First-principles data

Q: What does r2SCAN+rVV10 give for MoSSe bilayer on the AbA BcB-to-AbA CaC sliding path, upper layer S-Mo-Se and lower layer Se-Mo-S (bottom to top) (under a normal load of 2 GPa, stacking sequence read from the bottom, uppercase = anion) (remark: this method missed its lab check)?
A: The shear domain-wall width w from the Frenkel-Kontorova (FK) model is 3.01 nm.

Q: What does LDA give for a parallel bilayer of WSi2N4 sliding from AbBcBbA BcCaCcB to AbBcBbA CaAbAaC stacking (under a vertical pressure of 2 GPa, sites lettered from the bottom, anions in capitals) (remark: the same calculation in r2SCAN+rVV10 missed its lab check)?
A: The shear domain-wall width w from the Frenkel-Kontorova (FK) model is 5.89 nm.